Computed values

| compound | space group | system | theory | remark | result |
|---|---|---|---|---|---|
| (110)-oriented CuLaO3 surface | Pbcm | thickness t = 7.6 Å | vdW-DF3-opt2 | - | ionisation energy 4.45 eV |
| SnHfNb2S8 | P2/m | neutral Nb vacancy (site 1 of 2), 24-atom cell | r²SCAN+D3(BJ) | doubtful: the cell, or its vacuum, may be too small for this result | average outward breathing displacement of the defect's nearest neighbours 0.122 Å; largest displacement of a host atom 0.725 Å |
| HfScSb | P4/nmm | - | r²SCAN+SOC | - | DOS within ~0.4 eV of EF 0.749 states/eV per atom |
| (110)-oriented ordered Ga0.2Al0.8N surface | I4/m | thickness t = 9.1 Å | GGA-PBEsol | - | ionisation energy 4.93 eV |
| Hf4TeS3H4Br4 | R3m | - | r²SCAN+D3(BJ) | - | E_form -1.38 eV/atom |
| Nb12AlSi5C6 | P-62m | - | GGA-PBEsol | - | E_form -0.65 eV/atom |
| Sc2FeAg | P4/mmm | (110) surface, 8.8 Å film | GGA-PBEsol | doubtful | γ_surf 1.62 J m⁻² |
| AlIn8 | - | slab cut parallel to the (100) plane, ca. 10 Å thick, outermost indium exchanged for gallium | GGA-PBEsol | - | electron work function 3.97 eV |
| Ni3AgCoCuSn2 | Pm | - | PET-OMat-S (machine-learned potential) | - | cell volume per atom 14.1 A^3/atom |
| Ta5Pd | Cmmm | (010) surface, 13.5 Å film | EAM (force field) | - | γ_surf 2.20 J m⁻² |
| (010)-oriented double perovskite BiLuSr2O6 surface | - | thickness t = 8.9 Å | r²SCAN | - | γ_surf 1.29 J m⁻² |
| ordered Zr0.25Ti0.75Ni2 | Immm | - | EAM (force field) | doubtful: it relaxed to a cell whose proportions differ from the given one's by over 8% | shear modulus (VRH average) 39.25 GPa; VRH Young's modulus 107.2 GPa; highest Gamma-point phonon wavenumber of the calculated cell 305.6 cm^-1; mixing energy relative to TiNi2 and ZrNi2 in the I4/mmm structure -16.08 meV per atom; Poisson's ratio (Voigt–Reuss–Hill average) 0.366; polycrystalline longitudinal sound velocity 5.017 km s⁻¹ |